According to PBEsol+D3(BJ), CaAl$_{2}$S$_{4}$ (R-3m, #166) (under +1.5% shear between [1-100] and [0001]) has a strain energy of 0.213 meV/atom and a tangential stress of 0.214 GPa. At the r²SCAN+D3(BJ) level, LaH$_{2}$I (R-3m, #166) (remark: without LO-TO splitting) shows a maximum zone-center phonon frequency (no LO-TO splitting) of 1049 cm^-1. At the r²SCAN+rVV10 level, CuInSn$_{2}$O$_{6}$ (R3, #146) shows an enthalpy of formation of -1.61 eV atom⁻¹. At the r²SCAN+D3(BJ) level, ZrSn2S3Se3 (P3m1) (+0.5% biaxial strain in the (0001) plane) shows a strain energy of 0.570 meV/atom and an average in-plane stress (tensile positive) of 0.736 GPa.